2×1-reconstructed (100) face of silicon with each row consisting of identically oriented NH2–Si–Si–H dimers, band of the bend of NH bonded to two Si (mixed with the wag of NH2 bonded to Si; the lower in wavenumber of 2 such; one mode per cell) at the reacting site after the step N-H* + SiMe3(NMe2) → N-SiMe3* + HNMe2, A_cell = 1.2 nm²; r2SCAN+rVV10 (remark: not checked against measurements; this method's intensities are noisy on Si and Ge, and weak ones by twofold or more; the product may have lower forms); infrared intensity (per cell, field normal to the surface): 12 km/mol
alpha-cristobalite SiO2 (101) surface carrying 4.9 × 10¹⁴ single silanols/cm², band of the antisymmetric Mo-Cl stretch of Cl bonded to Mo (one mode per cell) at the reacting site after the step O-MoCl4* + H2O → O-MoCl3(OH)* + HCl (earlier: MoCl5 binds at O-H and loses Cl as HCl), A_cell = 1.6 nm²; r2SCAN+rVV10 (remark: not checked against measurements; the product may have lower forms; less sure, as it couples to atoms that were held); infrared intensity (per cell, field normal to the surface): 4.8 km/mol
hydroxylated α-Al2O3(0001), with 15.3 bridging OH per nm², band of the torsion of CH3 bonded to Si (3 modes per cell) at the reacting site after the step O-H* + SiMe2(NMe2)2 → O-SiMe2(NMe2)* + HNMe2, 1.4 nm² cell; rev-vdW-DF2 (remark: not checked against measurements; the product may have lower forms; less sure, as it couples to atoms that were held); infrared intensity (per cell, field normal to the surface): 11 km/mol
(0001) surface of β-Si3N4 bearing 6.0 NH2 and 6.0 NH per square nanometer, band of the rock of NH2 bonded to Si (one mode per cell) at the reacting site after the step N-H* + SiMe2(NMe2)2 → N-SiMe(NMe2)2* + CH4, A_cell = 1.5 nm²; r2SCAN+rVV10 (remark: not checked against measurements; the product may have lower forms); infrared intensity (per cell, field normal to the surface): 23 km/mol